First-principles data

SnGe4SiN8 (space group R3m, rhombohedral) by DFT (PBEsol) → polycrystalline transverse sound velocity 5.038 km s⁻¹, Debye temperature ΘD from the average sound velocity 764.6 K
ZnLi2Br3Cl (space group Cm, monoclinic) by DFT (PBEsol) → polycrystalline transverse sound velocity 1.385 km s⁻¹, Debye temperature ΘD from the average sound velocity 156.6 K
AlAuCs2H6 (space group Cm, monoclinic) by DFT (r2SCAN) → polycrystalline transverse sound velocity 1.045 km s⁻¹, Debye temperature ΘD from the average sound velocity 126.2 K
Ga3AlPBiAs2 (space group Pm, monoclinic) by PET-MAD-S 1.6 (machine-learned potential) → polycrystalline transverse sound velocity 2.647 km s⁻¹, Debye temperature ΘD from the average sound velocity 302.4 K
Pd3NiPt4Si4 (space group I-42m, tetragonal) by PET-OMat-S (machine-learned potential) → polycrystalline transverse sound velocity 1.895 km s⁻¹, Debye temperature ΘD from the average sound velocity 262.5 K
Zr4Si4SeS3 (space group I4mm, tetragonal) by DFT (r2SCAN) → polycrystalline transverse sound velocity 3.870 km s⁻¹, Debye temperature ΘD from the average sound velocity 491.5 K
ZnPd2In (space group P4/mmm) by DFT (LDA) → polycrystalline transverse sound velocity 2.221 km s⁻¹, Debye temperature ΘD from the average sound velocity 301.3 K
Na3Ag3SbAs (space group R3m) by PET-OMat-S+D3(BJ) (machine-learned potential) → polycrystalline transverse sound velocity 1.493 km s⁻¹, Debye temperature ΘD from the average sound velocity 174.7 K